Calculations on CuMgZnAlS4 (I-4) with r²SCAN+D3(BJ)-ATM yield an average ε_∞ of 5.211, an orientationally averaged refractive index in the long-wavelength limit of 2.283 and a signed birefringence (n_ε − n_ω) of -0.027.
Calculations on BaSr2La3N3O3 (Cm) with SOGGA11 yield an average ε_∞ of 6.141 and an orientationally averaged refractive index in the long-wavelength limit of 2.478.
With DFT-PBEsol, we obtain for Ca4Si2Se7S (Pm) an average ε_∞ of 6.300 and an orientationally averaged refractive index in the long-wavelength limit of 2.510.
Calculations on InHCl (Immm) (on the lattice of InHBr) with DFT-PBEsol yield an average ε_∞ of 4.157 and an orientationally averaged refractive index in the long-wavelength limit of 2.039.
Calculations on YScIn2N4 (P4mm) with DFT-PBEsol (remark: doubtful) yield an average ε_∞ of 10.08 and an orientationally averaged refractive index in the long-wavelength limit of 3.175.
With DFT-r2SCAN, we obtain for Ag2B2SeS3 (P1) an average ε_∞ of 5.713 and an orientationally averaged refractive index in the long-wavelength limit of 2.390.
When unstrained BaO2 (I4/mmm) is measured, the refractive index is 1.85 (at 589 nm, greatest principal value). With DFT (LDA), we obtain for BaO2 (Cmcm) (-2.4% uniaxial strain parallel to [010]) an average ε_∞ of 3.234 and an orientationally averaged refractive index in the long-wavelength limit of 1.798.
With DFT-PBEsol, we obtain for Rb3AuBr2 (Immm) an average ε_∞ of 2.962 and an orientationally averaged refractive index in the long-wavelength limit of 1.721.
Calculations on Ruddlesden-Popper Ba2ZrO4 (I4/mmm) (ε_biax = -3% in the (001) plane) with EV93 yield an average ε_∞ of 4.380, an orientationally averaged refractive index in the long-wavelength limit of 2.093 and a signed birefringence (n_ε − n_ω) of 0.002.
With r²SCAN+D4, we obtain for CdZnS2 (Cm) an average ε_∞ of 5.502 and an orientationally averaged refractive index in the long-wavelength limit of 2.346.
With DFT-PBEsol, we obtain for Cs2MgBr4 (I4/mmm) an average ε_∞ of 3.082, an orientationally averaged refractive index in the long-wavelength limit of 1.756 and a signed birefringence (n_ε − n_ω) of -0.024.
Calculations on In2Ga4AlP7 (Imm2) (+1% uniaxial strain along [100]) with DFT-PBEsol (remark: doubtful) yield an average ε_∞ of 10.55 and an orientationally averaged refractive index in the long-wavelength limit of 3.248.